Simulation summary

Fm-3m TaN(100) on Fm-3m Ir(100)
functional: r2SCAN+rVV10
work of separation: 4.97 J/m²
shortest distance across: 2.40 Å
contact potential: -2.58 eV

fcc Al(110) deposited on tetragonal Bi2O2Se(103)
functional: r2SCAN+rVV10
remark: this method failed a lab check: work of separation
work of separation: 1.26 J/m²